A Zn atom (bonded to 4 O at 1.84 to 2.08 Å) in InGaZnO₄ (amorphous, low density, 4.75 g/cm³) (quenched sample no. 1, free of defects) was studied in HSE06 on r²SCAN geometries (remark: such values missed their lab check; a learned potential made the glass), where its ⁶⁷Zn quadrupolar coupling constant C_Q equals 29.9 MHz.